Formula; Symmetry; Case; Theory; Remark; γ_surf [J/m^2]
rock-salt YS; Fm-3m; (001) surface, 10.9 Å film; GGA-PBEsol; -; 0.7
Ir4Co; I4/m; (110) surface, 12.6 Å film; GGA-PBEsol; -; 3.5
LaYGeSe; R3m; (11-20) surface, 6.3 Å film; r²SCAN+SOC; doubtful: it includes the strain energy of another functional's geometry; 1.3
monoclinic Hf2Se3(110) surface; P2_1/m, #11; 12.7 Å film; LDA; doubtful: it includes the strain energy of another functional's geometry; 1.5
SrS3; Aea2; (100) surface, 13.5 Å film; MS-B86bl; -; 0.2
rhombohedral Mn2AuC(11-20) surface; R-3m, #166; 4.3 Å film; GGA-PBEsol; -; 2.2
monoclinic Zr3Zn4In2(001) surface; C2/m, #12; 14.7 Å film; GGA-PBEsol; -; 1.4
monoclinic ZnAs2(001) surface; -; 7.8 Å film; r²SCAN+rVV10+SOC; doubtful: it includes the strain energy of another functional's geometry; 0.7
rhombohedral BaPdGe2(11-20) surface; R-3m, #166; 8.6 Å film; GGA-PBEsol; -; 0.8
tetragonal ScNi2B2C(100) surface; I4/mmm, #139; 10.0 Å film; SevenNet-0 (machine-learned potential); -; 1.6
tetragonal Cs2TlVSe4(100) surface; I-42m, #121; 12.7 Å film; MACE-MPA-0 (machine-learned potential); -; 0.2
tetragonal Ag2Sn(100) surface; I4/mmm, #139; 9.1 Å film; r²SCAN+SOC; doubtful: it includes the strain energy of another functional's geometry; 0.7
cubic CaTiF6(001) surface; Fm-3m, #225; 4.1 Å film; r²SCAN; -; 0.4
Sr2HgAsSb; Cmc21; (100) surface, 6.9 Å film; MACE-MPA-0 (machine-learned potential); -; 0.6
cubic MgAg2In(110) surface; Fm-3m, #225; 9.4 Å film; MS-B86bl; doubtful: it includes the strain energy of another functional's geometry; 0.7
Sr2ZnO3; C2/c; (001) surface, 11.8 Å film; optB88-vdW; doubtful: it includes the strain energy of another functional's geometry; 1.2
Ti2NiAl; I4/mmm; (100) surface, 8.2 Å film; r²SCAN; -; 1.9
AlB2-type TbB2(10-11) surface; -; 9.0 Å film; GGA-PBEsol; -; 2.0
Ni2In2Bi; P3m1; (11-20) surface, 8.8 Å film; HSE; doubtful: it includes the strain energy of another functional's geometry; 0.7
Ta2AlC; R3m; (11-20) surface, 9.2 Å film; SevenNet-l3i5 (machine-learned potential); -; 2.2
monoclinic Ba2CaTaO6(010) surface; C2/m, #12; 8.9 Å film; WC; doubtful: it includes the strain energy of another functional's geometry; 1.1
FeIr5In4; P4/mmm; (110) surface, 8.5 Å film; HSE; doubtful: it includes the strain energy of another functional's geometry; 1.7
orthorhombic Fe3N2(001) surface; Pnma, #62; 22.0 Å film; HSE; doubtful: it includes the strain energy of another functional's geometry; 1.6
rhombohedral Na3LaCl6(11-20) surface; R-3, #148; 3.5 Å film; HSE; -; 0.2
monoclinic Ta4W3Mo4(110) surface; C2/m, #12; 8.9 Å film; r²SCAN+SOC; doubtful: it includes the strain energy of another functional's geometry; 3.2
rhombohedral Nb3WC4(11-20) surface; R-3m, #166; 7.8 Å film; HSE12; doubtful: it includes the strain energy of another functional's geometry; 3.2
orthorhombic ordered Cd0.8Hg0.2S(100) surface; Imm2, #44; 8.3 Å film; MS2; doubtful: it includes the strain energy of another functional's geometry; 0.4
orthorhombic BaVS3(110) surface; C222_1, #20; 5.7 Å film; HSE; doubtful: it includes the strain energy of another functional's geometry; 0.2
tetragonal Nb4CoAs(101) surface; P4/mcc, #124; 5.9 Å film; vdW-DF-C09; doubtful: it includes the strain energy of another functional's geometry; 2.6
tetragonal Cs2AuMnBr6(100) surface; I4/mmm, #139; 3.9 Å film; GGA-PBEsol; -; 0.1
cubic TaGe(001) surface; P2_13, #198; 10.2 Å film; SevenNet-l3i5 (machine-learned potential); -; 1.5
orthorhombic V5Ni(010) surface; Cmmm, #65; 6.0 Å film; r²SCAN; -; 3.2